DFT results

With r²SCAN+rVV10, we obtain for a surface Ni atom (bonded to 4 Si, and to C and Al of the adsorbate; 0.3 Å above the adsorbate-free surface's top heavy atom) beside intact adsorbed AlMe2Cl on clean (010)-oriented NiSi surface (Pnma convention, b shorter than a and c) (adsorbate coverage of 0.89 per nm²) (remark: the thin slab distorts; the surface is metastable, as it has a lower form; at best metastable, as a reacted form is lower) a smallest bonded Ni–Si distance of 2.26 angstrom, a longest Ni–Si bond length of 2.37 angstrom, a surface–adsorbate Ni–C bond length of 2.23 angstrom and a surface–adsorbate Ni–Al bond length of 2.44 angstrom.